compound & space group & method & result \\
\hline
Cs₂Sn₂S₅ & #215 & r²SCAN+rVV10 & calculated energy gap 2.46 eV \\
K₂ZrS₃ & #36 & HSE06's gap, shifted by Allen-Heine-Cardona theory (PBEsol) and a learned potential's expansion (of a structure that only it relaxed) & calculated Eg(300 K) 2.41 eV \\